{"compound": "N2/a-SiO2 with 4.1 surface OH groups per nm²", "system": "intact molecule, surface coverage 0.69 nm^-2", "method": "r2SCAN+rVV10", "remark": "one small patch, and a learned potential made the glass; the surface is metastable, as it has a lower form", "distortion energy of the surface on adsorption [eV]": 0.00, "adsorbate distortion energy [eV]": 0.00, "interaction energy of the deformed adsorbate and surface [eV]": -0.23, "non-local dispersion part of the adsorption energy [eV]": -0.11, "change in zero-point energy upon adsorption [eV]": 0.03, "highest harmonic wavenumber of the adsorbate [cm-1]": 2434}